First-principles data

Task: estimate the rev-vdW-DF2 result for an ordered monolayer of the thiol C2H6S (R-SH → RS* + ½ H2, R = ethyl) on bare Pt(111) surface (4.28 molecules per nm², 2 per cell) (remark: this kind of calculation missed its lab check; such changes were mostly too negative).
Answer: Φ_coated − Φ_uncoated -2.27 eV

Task: estimate the r²SCAN+rVV10 on rev-vdW-DF2 geometries result for an ordered monolayer of the silanetriol C11H26O3Si (O-H* + R-Si(OH)3 → O-Si(OH)2R* + H2O, R = undecyl) on 4H-SiC(0001):OH, with a 1:1 ratio of OH to top-layer Si atoms (4.07 molecules per nm², 1 per cell) (remark: this kind of calculation missed its lab check; on the hexagonally stacked one of this polytype's two terraces; such changes were mostly too negative; the silanes aren't cross-linked; the uncoated slab has two close forms, which differ in work function).
Answer: change in work function after coating, taken as the vacuum-level step with band bending neglected 0.77 eV

Task: estimate the BEEF-vdW on rev-vdW-DF2 geometries result for an ordered monolayer of the alcohol C4H10O (R-OH → RO* + ½ H2, R = butyl) on bare TiN(100) surface (4.48 molecules per nm², 2 per cell) (remark: this kind of calculation missed its lab check; such changes were mostly too negative).
Answer: Φ_coated − Φ_uncoated 0.41 eV

Task: estimate the BEEF-vdW on rev-vdW-DF2 geometries result for an ordered monolayer of the silanetriol C8H20O3Si (O-H* + R-Si(OH)3 → O-Si(OH)2R* + H2O, R = octyl) on hydroxylated rutile SnO2(110), with 4.7 terminal OH and 4.7 bridging OH per nm² (4.66 molecules per nm², 2 per cell) (remark: this kind of calculation missed its lab check; sensitive to the slab's thickness; such changes were mostly too negative; the silanes aren't cross-linked).
Answer: change in work function after coating, taken as the vacuum-level step with band bending neglected -0.04 eV

Q: What does r²SCAN+rVV10 on rev-vdW-DF2 geometries give for an ordered monolayer of the carboxylic acid C8H8O2 (R-COOH → RCOO* + ½ H2, R = benzyl) on bare NiAl(110) surface (3.46 molecules per nm², 2 per cell) (remark: this kind of calculation missed its lab check; such changes were mostly too negative)?
A: The Φ_coated − Φ_uncoated is -1.54 eV.

Task: estimate the optB88-vdW on rev-vdW-DF2 geometries result for an ordered monolayer of the amine C8H19N (R-NH2 → RNH2*, R = octyl) on bare Rh(111) surface (5.36 molecules per nm², 1 per cell) (remark: this kind of calculation missed its lab check; such changes were mostly too negative; noisy by about 0.05 eV).
Answer: Φ_coated − Φ_uncoated -3.36 eV

Q: What does optB88-vdW on rev-vdW-DF2 geometries give for an ordered monolayer of the amine C10H6F17N (R-NH2 → RNH2*, R = 1H,1H,2H,2H-perfluorodecyl) on bare Re(0001) surface (2.54 molecules per nm², 1 per cell) (remark: this kind of calculation missed its lab check; such changes were mostly too negative; noisy by about 0.05 eV)?
A: The Φ_coated − Φ_uncoated is -1.30 eV.

Q: What does r²SCAN+rVV10 on rev-vdW-DF2 geometries give for an ordered monolayer of the phosphonic acid C8H19O3P (R-PO(OH)2 → RPO3H* + H*, R = octyl, H* on a surface anion) on bare tetragonal SrTiO3(001), SrO-ended (4.95 molecules per nm², 3 per cell) (remark: this kind of calculation missed its lab check; such changes were mostly too negative)?
A: The change in work function after coating, taken as the vacuum-level step with band bending neglected is 1.92 eV.

Task: estimate the BEEF-vdW on rev-vdW-DF2 geometries result for an ordered monolayer of the aminosilane C14H16F17NSi (O-H* + R-SiMe2(NMe2) → O-SiMe2R* + HNMe2, R = 1H,1H,2H,2H-perfluorodecyl) on Si(111), with one OH on each top Si atom (2.61 molecules per nm², 1 per cell) (remark: this kind of calculation missed its lab check; such changes were mostly too negative).
Answer: change in work function after coating, taken as the vacuum-level step with band bending neglected 0.83 eV

Task: estimate the r²SCAN+rVV10 on rev-vdW-DF2 geometries result for an ordered monolayer of the alcohol C10H5F17O (R-OH → RO* + H*, R = 1H,1H,2H,2H-perfluorodecyl, H* on a surface anion) on bare AlN(10-10) (3.24 molecules per nm², 1 per cell) (remark: this kind of calculation missed its lab check; such changes were mostly too negative).
Answer: change in work function after coating, taken as the vacuum-level step with band bending neglected 1.77 eV

Task: estimate the BEEF-vdW on rev-vdW-DF2 geometries result for an ordered monolayer of the phosphonic acid C8H19O3P (R-PO(OH)2 → RPO3H* + H*, R = octyl, H* on a surface anion) on clean monoclinic ZrO2(001) (3.73 molecules per nm², 1 per cell) (remark: this kind of calculation missed its lab check; such changes were mostly too negative; the surface may rebuild to a lower form).
Answer: change in work function after coating, taken as the vacuum-level step with band bending neglected -1.07 eV

Q: What does optB88-vdW on rev-vdW-DF2 geometries give for an ordered monolayer of the thiol C12H10S (R-SH → RS* + H*, R = biphenyl-4-yl, H* on a surface anion) on bare GaN(10-10) surface (3.04 molecules per nm², 1 per cell) (remark: this kind of calculation missed its lab check; such changes were mostly too negative)?
A: The change in work function after coating, taken as the vacuum-level step with band bending neglected is -0.71 eV.

Q: What does optB88-vdW on rev-vdW-DF2 geometries give for an ordered monolayer of the phosphonic acid C8H19O3P (R-PO(OH)2 → RPO3H* + ½ H2, R = octyl) on bare (0001) surface of θ-TaN ending in an Ta layer (4.48 molecules per nm², 1 per cell) (remark: this kind of calculation missed its lab check; such changes were mostly too negative; noisy by about 0.05 eV)?
A: The Φ_coated − Φ_uncoated is -3.46 eV.